VSi₂ [P6₂22, hexagonal], Heᵢ, at 1 bar He, assuming no compound formation; PBEsol on rescaled r2SCAN geometries (remark: not checked against measurements); log10 of the equilibrium concentration of dissolved He in atoms per host atom at 100 °C: -73.7; log10 of the equilibrium concentration of dissolved He in atoms per host atom at 400 °C: -43.6; log10 of the equilibrium concentration of dissolved He in atoms per host atom at 800 °C: -29.7